Calculated properties

[HSE06] C dangling bond with three Si neighbors and an added F atom near the polar 4H-SiC/SiO2 interface in model 2, 1.0 Å from the SiO2/4H-SiC(000-1) C-face interface (interface 2), on the 4H-SiC side (remark: one site in one model; the site was built around H, so may be tight; a lower structure may be missing; not checked against measurements): E_bind(F) w.r.t. F_i 7.2 Å into 4H-SiC, positive if bound, EF at VBM(4H-SiC) = 3.54 eV, binding energy (positive if bound) relative to interstitial F 7.2 Å into the 4H-SiC, Fermi level at mid-gap of 4H-SiC = 3.83 eV, Eb (positive = bound) vs. F_i at 7.2 Å depth in 4H-SiC, EF = E_CBM of 4H-SiC = 0.71 eV